Computed values

According to transition-state theory on ωB97M-V//r²SCAN+rVV10, the reaction [C4H9O3P]H* + MoO2Cl2 → [C4H9O3P]MoO2Cl* + HCl at a full inhibitor layer of butylphosphonic acid (bound by BuPO3H2 + OH* → PC4H10O3* + H2O; 3.4 per nm²), less one molecule per cell, on amorphous SiO2 with 4.1 OH per nm² (1.45 nm² cell, gas at 10 Pa) (remark: not checked against measurements; a chelated product may be lower; one patch of a glass that a learned potential made; the slab has a lower form; with estimated vibrations) has a base-10 logarithm of the per-site net rate in s⁻¹ at 250 °C, assuming no competing reactions of 4.2, a base-10 logarithm of the per-site net rate in s⁻¹ at 400 °C, assuming no competing reactions of 3.9 and a base-10 logarithm of the per-site net rate in s⁻¹ at 550 °C, assuming no competing reactions of 3.6.

According to transition-state theory on r²SCAN+rVV10, the reaction N-H* + Hf(NMe2)4 → N-Hf(NMe2)3* + HNMe2 (Hf(NMe2)4 = tetrakis(dimethylamido)hafnium) at a full inhibitor layer of acetic acid (bound by AcOH + NH2* → C2H3O2* + NH3; 4.3 per nm²) on amorphous Si3N4, surface groups: 4.3 NH2/nm² + 4.3 NH/nm² (surface cell area 1.16 nm², p = 10 Pa) (remark: not checked against measurements; its edge-sharing tetrahedra may be unusually reactive; one patch of a glass that a learned potential made; the slab has a lower form; with estimated vibrations) has a base-10 logarithm of the per-site net rate in s⁻¹ at 150 °C, assuming no competing reactions of -13.3, a base-10 logarithm of the per-site net rate in s⁻¹ at 250 °C, assuming no competing reactions of -11.9 and a base-10 logarithm of the per-site net rate in s⁻¹ at 350 °C, assuming no competing reactions of -11.0.